Task: estimate the SevenNet-0 (machine-learned potential) result for Se_F (site 5 of 6) in AuAs₂F₁₂ (P1̄, triclinic) (site fraction 1/24) (remark: doubtful: it includes the strain energy of another functional's geometry).
Answer: ΔE_sub 2.00 eV